Simulation summary

Task: estimate the ωB97X-D3(BJ) result for the gas-phase protolysis transition state [TaI$_{5}$···CH$_{3}$CH(CH$_{3}$)OH]‡ leading to Ta(CH$_{3}$CH(CH$_{3}$)O)I4 + HI (singlet pathway).
Answer: Ta-I distance (breaking bond) 3.01 Å, MBO of the breaking Ta–I bond 0.55, H-O distance (breaking bond) 1.44 Å, MBO of the breaking H–O bond 0.18, forming Ta–O bond length 1.96 Å and MBO of the forming Ta–O bond 0.91